formula; space group; system; method; remark; result
Cu2AuBiSe4; #121; -; r2SCAN+rVV10; doubtful: the cell and its end members may not have kept one structure; energy of mixing from Cu3BiSe4 and Au3BiSe4 in the I-42m structure 6.333 meV/atom
NaBi2TaO6; #146; +1.5% biaxial strain parallel to (10-10); AM05; -; "energy relative to the unstrained cell 1.918 meV/atom; mean in-plane stress, positive in tension 1.367 GPa"
In2GaP3; #119; -; GW (G0W0 from r2SCAN); -; calculated smallest direct gap 1.660 eV
AgCuAl2O4; #187; (0001) in-plane biaxial strain of -3.6%, no out-of-plane cell relaxation; DFT-PBEsol; -; "lowest optical phonon at the zone centre (negative if imaginary) 56.21 cm⁻¹; mean electronic relative permittivity 6.062; long-wavelength refractive index (mean over directions) 2.462; birefringence (extraordinary less ordinary index) -0.299"
In2AlBN4; #82; +2% [110] uniaxial strain; DFT-HSE06; -; calculated band gap 2.47 eV
AlScIn2N4; #65; -; RPA@r2SCAN; -; energy of formation -0.68 eV/atom
CsRbTe2; #26; -; DFT-r2SCAN; -; "mean electronic relative permittivity 4.934; long-wavelength refractive index (mean over directions) 2.221"
Be2CdZn2S5; #160; +3% biaxial strain parallel to (11-20); DFT-r2SCAN; -; lowest optical phonon at the zone centre (negative if imaginary) 44.55 cm⁻¹
Ga3AlAs2Sb2; #35; -; DFT-PBEsol; -; bulk modulus 59 GPa
Mg3Cd3S4Se2; #99; -; HSE12; -; calculated band gap 1.82 eV
RbK4CuO2Se; P4/mmm; -; DFT-PBEsol; -; mean electron mass 0.57 m_e
TiPt5; #65; -; DFT-HSE06; -; lowest optical phonon at the zone centre (negative if imaginary) 95.11 cm⁻¹